First-principles data

PBE+D3(BJ) predicts that HfMoTe4 (space group Pmn21) has a formation energy of -0.41 eV per atom.

optB86b-vdW gives lead zirconium hafnium oxide (Pb2ZrHfO6) (space group P4/mmm) (remark: doubtful: it includes the strain energy of another functional's geometry) a formation energy of -2.73 eV per atom.

As measured, TiC (Fm-3m) has a formation enthalpy of -184.1 kJ/mol (NaCl type, 298 K). AM05 predicts that rock-salt TiC (space group Fm-3m) has a formation energy of -0.88 eV per atom.

revPBE gives manganese lead germanide (Mn6PbGe) (space group P4/mmm) (remark: not the ground state; doubtful: it includes the strain energy of another functional's geometry) a formation energy of 0.23 eV per atom.